DFT results

the reaction Ru(cymene)(chd)* + O* → Ru(cyclo[CH2CHCHCHCHCH])(cymene)* + OH* on Ru(10-15) precovered with 5.9 O per nm² (1.69 nm² cell, chd: 1,3-cyclohexadiene, cymene: p-cymene) was studied in r2SCAN+rVV10//rev-vdW-DF2 (remark: the same calculation in rev-vdW-DF2 missed its lab check on clean surfaces' barriers; the layer rearranges into a higher form than its reference, and a lower one may exist; an adsorbate's ring lies on the surface, and has nearly left its metal; an adsorbed state may be short-lived; it may split as it lands; the barrier may be far too high, as the path may not begin at the reactant's lowest pose; the search may have missed a lower arrangement of the layer), where its transition-state energy relative to the separately adsorbed reactants equals 1.40 eV.

Al(CH3CH(CH2)CH3)2(a) + ZrI4(a) → Al(CH3CH(CH2)CH3)2I(a) + ZrI3(a) on Al-terminated D023-ZrAl3 (110) was studied in RPBE//rev-vdW-DF2 (remark: close to its periodic image, so may depend on the cell's size), where its transition-state energy relative to the separately adsorbed reactants equals 0.76 eV.

the reaction MoH2Cp2* + O* → MoH2(cyclo[CCHCHCHCH])(Cp)* + OH* on Mo(321) precovered with 10.8 O per nm² (1.67 nm² surface supercell) was studied in RPBE//rev-vdW-DF2 (remark: an adsorbate's ring lies on the surface, and has nearly left its metal; an adsorbed state may be short-lived; it may split as it lands; the barrier may be far too high, as the path may not begin at the reactant's lowest pose), where its transition-state energy relative to the separately adsorbed reactants equals 1.80 eV.

the reaction HF* + O* → OH* + F* on Pt(111) was studied in optB88-vdW//rev-vdW-DF2 (remark: the same calculation in rev-vdW-DF2 missed its lab check; the top lies below the separated reactants or products), where its transition-state energy relative to the separately adsorbed reactants equals 0.30 eV.